Computed values

orthorhombic Pd4NiCuSn2 (space group No. 47) was studied in MS-PBEl, where its computed band-gap energy equals 0.0 eV. monoclinic BaSrLaTaO6 (space group No. 8) (uniaxially strained by +3% along [001]) was studied in AM05, where its computed band-gap energy equals 3.6 eV. rhombohedral Ga3Al5Sb7As (space group No. 160) was studied in DFT (r2SCAN), where its computed band-gap energy equals 0.5 eV. C8O4Se2 (space group Pca21) (on the lattice of C8O4S2) was studied in HSE06+D3(BJ), where its computed band-gap energy equals 2.0 eV.